Calculated properties

Nb12RhGe3 (space group Fm-3), (111) surface plane / r2SCAN / work function: 3.82 eV
FeTe2 (space group Pa-3), (211) surface plane / r2SCAN / surface energy: 0.37 J/m2
hexagonal WC (space group P-6m2) / PBEsol / net magnetic moment: 0.00 μB/atom
NaNi2O4 (space group Pmmn) / Boltzmann equation in r²SCAN+U (remark: without scattering by spins) / ratio of the lattice thermal conductivity in r2SCAN+U at 300 K in the best direction to that in the worst: 7.3 / lattice thermal conductivity in r2SCAN+U at 300 K in the worst direction: 2.62 W/(m K) / mean lattice thermal conductivity at 300 K by the Boltzmann equation in r2SCAN+U: 11.49 W/(m K)